We ran r2SCAN+rVV10 on I4/mcm Ir3Si(001) on Cmcm Ca3VN3(100) (remark: this method failed a lab check: work of separation) and found that its work of separation is 1.81 J/m².
When a NaRhO$_{2}$(10$\bar{1}$4)/SnO$_{2}$(100) junction is calculated with r2SCAN+rVV10, the work of separation is 1.38 J/m², the shortest distance across is 1.98 Å and the interface dipole is -2.23 eV.
When an Au(111)/SnO$_{2}$(110) junction, coincidence cell 4 is calculated with r2SCAN+rVV10 (remark: this method failed a lab check: work of separation), the work of separation is 1.02 J/m².
When an In(001)/AgIn$_{5}$Se$_{8}$(001) junction is calculated with r2SCAN+rVV10 (remark: this method failed a lab check: work of separation), the work of separation is 0.552 J/m².
We ran r2SCAN+rVV10 on the HfO$_{2}$(111) (baddeleyite structure)–TiAl(101) interface (remark: this method failed a lab check: a work of adhesion's change between two substrates) and found that its work of separation is 1.63 J/m², its work of adhesion (at most twice the metal's surface energy) is 1.63 J/m² and its contact angle is 102 degrees.
We ran r2SCAN+rVV10 on Fm-3m LaS(100) on Pnma Sb2S3(100) (remark: this method failed a lab check: work of separation) and found that its work of separation is 1.48 J/m².
We ran r2SCAN+rVV10 on a TmMg(100)/HgIn(01$\bar{1}$2) junction and found that its work of separation is 2.54 J/m², its shortest distance across is 2.99 Å and its contact potential is -0.820 eV.
We ran r2SCAN+rVV10 on a LiZnP(110)/Pr$_{2}$O$_{2}$Te(101) junction, coincidence cell 2 and found that its work of separation is 1.00 J/m², its shortest distance across is 1.86 Å and its interface dipole is 2.04 eV.